Simulation summary

* BaCaSn2O6 [P4/mmm]: HSE06@PBE calculated smallest valence-to-conduction band gap at the same k-point 3.733 eV
* KCrAs2S7 [C2], under biaxial strain of +2.4% in the (001) plane: DFT-PBEsol maximum first-shell S–neighbour separation r_max 2.404 Å, out-of-plane strain ε⊥ for the (001) orientation -1.406 %